At the TM level, V$_\text{Al}$ (q = 0) (site 2 of 2) in monoclinic Al$_4$ZnO$_7$ (space group C2/c, #15) (48-atom host supercell) (remark: doubtful) shows a net μ$_{spin}$ per cell of 1 Bohr magnetons and a maximum spin magnetic moment on a single atom of 0.631 Bohr magnetons.